Simulation summary

RbAgGaF5 (space group Pmmm), on the lattice of RbKGaF5 by r²SCAN -> theoretical bandgap energy 3.63 eV